First-principles data

Compound & Space group & Case & Method & Remark & E$_f$ [eV] \\
\hline
HfCoAl5 & P4/mmm & neutral Al vacancy (11-fold site), 28-atom cell, from the pure elements & DFT-r2SCAN & - & 2.1 \\
Ba$_2$TlPCl$_2$ & #187 & neutral Tl-on-Ba antisite, 24 atoms per supercell, pure elements as reference & DFT-PBEsol & - & 2.1 \\
Fr$_2$KAgF$_6$ & #225 & neutral F interstitial, 30 atoms per supercell, pure elements as reference & DFT-PBEsol & - & 0.6 \\
Zn4SSe3 & Cm & neutral S vacancy, 32-atom cell, from the pure elements & DFT-r2SCAN & - & 4.1 \\
ZrPd6Zn & P4/mmm & neutral Zr vacancy, 32-atom cell, from the pure elements & r²SCAN+D3(BJ) & - & 5.4 \\
MnPd$_2$Ga & #139 & neutral Mn-on-Pd antisite, 32 atoms per supercell, pure elements as reference & DFT-PBEsol & - & 1.4 \\
lanthanum fluorosulfide & #194 & neutral S interstitial, 24 atoms per supercell, pure elements as reference & SevenNet-0 (machine-learned potential) & - & 1.1 \\
Cs$_2$NaMnH$_6$ & #164 & neutral H monovacancy, 30 atoms per supercell, pure elements as reference & GAM & doubtful & -0.2 \\